Calculated properties

Y₃PdZn₃Si₂ (space group P31m, #157), neutral Zn vacancy, 27-atom supercell / DFT-r2SCAN / mean radial displacement of the defect's first coordination shell (positive outward): 0.005 angstrom / displacement d_max of the most displaced host atom: 0.113 angstrom
Hg₃Zn₃S₂Se₄ (space group P3m1, #156), neutral antisite Hg on the Zn sublattice (site 3 of 3), 48-atom cell, chemical potentials of the pure elements / r2SCAN+D3(BJ)-ATM / E_f: 1.29 eV
Hf₂GaN (space group R3̄m, #166) / PET-MAD-S 1.6 (machine-learned potential) / average volume per atom: 15.5 Å³/atom
TaNbWAl₉ (space group Fmm2, #42), neutral antisite Ta on the Al sublattice (next to 8 Al, 1 Nb, 1 Ta and 2 W), 36-atom cell, chemical potentials of the pure elements / PET-OMAD-S (machine-learned potential) / E_f: 0.86 eV
Y₂ScGa₉ (space group P4/mmm, #123) / DFT-HSE06 / DOS within ~0.4 eV of EF: 0.322 states/eV per atom
KSrRhH₆ (space group F4̄3m, #216), neutral Rh vacancy, 36-atom cell, chemical potentials of the pure elements / DFT-HSE06 (remark: doubtful: it includes the strain energy of another functional's geometry) / E_f: 5.46 eV
AuInSn₂(112̄0) slab (space group R3m, #160), 6.5 Å thick / rMS-RPBEl / work function φ: 3.97 eV
Pt2GeBi (space group Pbcm) / DFT-r2SCAN / average volume per atom: 20.0 Å³/atom
Ca2Pt3AlGe4 (space group P-4m2), neutral H interstitial, 30-atom cell, from the pure elements / MS1 (remark: doubtful: it includes the strain energy of another functional's geometry) / E_f: 0.52 eV
LaAu₂GaSi (space group P4/nmm, #129), neutral Si vacancy, 40-atom supercell / DFT-PBEsol / DOS within ~0.4 eV of EF: 0.423 states/eV per atom
Ca₃Pt₂Au(100) slab (space group Cmmm, #65), 9.8 Å thick / AM05 (remark: doubtful: it includes the strain energy of another functional's geometry) / surface formation energy: 0.83 J m⁻²
Ta₄Rh₃ (space group P6/mmm, #191), neutral Ta vacancy (15-fold site), Rh-rich environment, 28 atoms per supercell / DFT-r2SCAN / E_f: 3.36 eV